Ga6Al2NP7 (space group Pm), neutral P vacancy (site 5 of 7), 32-atom cell by DFT-HSE06 => calculated ε(lowest unoccupied) − ε(highest occupied) 0.000 eV
Mg3ZnW4N8 (space group C2/m) by DFT-PBEsol => V/N 9.7 Å³ per atom
bismuth tungstate (space group Aea2), titanium dopant on a tungsten site (TiW), site fraction 1/4 by r²SCAN+rVV10 => calculated ε(lowest unoccupied) − ε(highest occupied) 1.168 eV
dihafnium nitride (010) (space group Pnnm), 13.6 Å slab by optB88-vdW (remark: doubtful: it includes the strain energy of another functional's geometry) => surface energy per unit area 2.70 J/m²
Pd5Sn (space group R32) by DFT-PBEsol => formation energy per atom -0.36 eV atom⁻¹
sodium nickel oxide (010) (space group P2_1/c), 9.0 Å slab by r²SCAN+rVV10 => ionization energy 4.22 eV
CoNiTe4 (010) (space group C2/m), 3.8 Å slab by AM05 => electronic DOS in a window of about ±0.2 eV centered on the Fermi energy 0.831 states/eV per atom
BaPdGe2 (11-20) (space group R-3m), 6.4 Å slab by DFT-HSE06 => calculated energy band gap 0.00 eV
TaW3Se6Te2 (space group Pmm2), bismuth dopant on a selenium site (BiSe) (site 1 of 3), x_Bi = 8.33% by rVV10 => electronic DOS in a window of about ±0.4 eV centered on the Fermi energy 0.482 states/eV per atom
Sn2Si5C6Ge (space group R3m) by DFT (LDA) => electronic DOS in a window of about ±0.4 eV centered on the Fermi energy 0.095 states/eV per atom
magnesium cyanamide (110) (space group I-42d), 6.3 Å slab by HISS => ionization energy 7.80 eV
IrPd5 (space group P-6m2), Zn substituting for Pd (site 2 of 3), 1 in 45 by DFT-r2SCAN => cell parameter a 2.742 Å, unit cell dimension c 13.63 Å, ⟨dNN⟩ (dopant site, 12-fold coordination) 2.740 Å, change in average atomic volume -0.228 %